First-principles data

1. the third transition state in the aqueous cleavage of the Si-Sn bond of SiH2(OH)-SnH3 (a cluster model of SiGeSn) by F⁻, 3 further explicit waters, etchant at 1 mol/L, associative path; at this point: H transfer: B3LYP-D4/C-PCM Si-Sn distance (bond to the leaving group) 4.307 Å, magnitude of the imaginary frequency 1210 cm-1